cubic AuSrBaP (F-43m); M06-2X; theoretical direct band gap 3.276 eV
tetragonal CuAgZnPd (P4mm); PBEsol (remark: without LO-TO splitting); highest optical phonon frequency at Γ 213 cm⁻¹
tetragonal Al₃RuCo₂ (P4/mmm); r2SCAN; minimum optical phonon frequency ω_min at the Γ point (imaginary modes negative) 150.3 cm⁻¹
trigonal PtPdSr₂O₆ (P312); PBEsol; static εr 10.3
full-Heusler FeCo₂Si, -3.6% uniaxial strain along [001], other dimensions held; PBEsol; magnetic moment 1.26 Bohr magnetons per atom [experiment: unstrained FeCo2Si (Fm-3m): saturation moment per atom 1.49 μB (at 4.2 or 5 K)]
monoclinic ZnNaRbS₂ (C2/c), on the lattice of CsNaZnS2; PBEsol; static εr 11.6
hexagonal Sc₂PBi (P6₃/mmc), at 1 GPa; r2SCAN; volumetric change -1.228 %
Cs2CdSeS (Ima2); r2SCAN+D3(BJ)-ATM; formation energy per atom -1.24 eV atom⁻¹